First-principles data

At the HSEsol level, a sheet of PbSb2Te4 (two layers, turned 180°, Te over Sb) shows a theoretical smallest direct gap of 0.677 eV.

According to DFT-LDA, FeCoPdPtB4 in Pm (superlattice, 1/1 stacking) has a formation energy of -0.26 eV/atom.